Simulation summary

Crystal	Space group	Functional	Remark	Formation energy from the elements [eV per atom]
orthorhombic LaSbS2F2	Pmn2_1	r²SCAN+rVV10	-	-2.4
Ba2RuRhPb2	P-4m2	PBEsol	-	-0.2
cubic ordered Si0.375Ge0.625	P-43m	r²SCAN	-	0.0
rhombohedral Sb2Ga2AlN5	R3m	r²SCAN	doubtful	-0.1
monoclinic C2Si3	Cm	AM05	doubtful: it includes the strain energy of another functional's geometry	0.4
rhombohedral CuAgS2C2O6F6	R3	optPBE-vdW	-	-1.3
tetragonal ordered HgS0.4Se0.2Te0.4	I-4m2	PET-OMat-S+D3(BJ) (machine-learned potential)	-	-0.1
monoclinic Na2BiInSe4	P2/m	SevenNet-0 (machine-learned potential)	-	-0.8
monoclinic Fe6Co4NiPd	C2/m	PBEsol	-	0.1
monoclinic ordered Sn0.5Ge0.5Se2	C2/m	LDA	-	-0.2
MgZnO2	Pmmn	optB88-vdW	-	-2.5
rhombohedral ordered Sr1.75Ca0.25As	R3m	r²SCAN+SOC	-	-1.1